At the DFT-r2SCAN level, zircon-type TaBO₄ (temperature: 300, grain: 20) shows a ratio of the best direction's lattice thermal conductivity to the worst's at 300 K by the Boltzmann equation in r2SCAN of 1.21, a share of the lattice thermal conductivity that is tunnelling between modes at 300 K by the Boltzmann equation in r2SCAN of 1 % and a share of the heat-carrying phonons' scattering that is by four-phonon collisions at 300 K by the Boltzmann equation in r2SCAN of 2 %.